Simulation summary

Crystal	Symmetry	Method	Result
BaYAlO4	I4mm	r²SCAN	computed minimum direct energy gap 3.797 eV
WNbNaO6	P-42_1m, tetragonal	GW (G₀W₀@r²SCAN)	computed minimum direct energy gap 3.941 eV; median ħω of optical transitions 7.588 eV
antiperovskite SnSr3O	-	HSE06	computed minimum direct energy gap 0.218 eV
AlB2N2P	P3m1, trigonal	LDA	computed minimum direct energy gap 1.526 eV